Calculated properties

| crystal | symmetry | method | remark | energy of mixing from K3Ag3P2 and K3Ag3As2 in the R-3m structure [meV/atom] |
|---|---|---|---|---|
| K3Ag3AsP | R3m | LDA | doubtful: it includes the strain energy of another functional's geometry | 0.855 |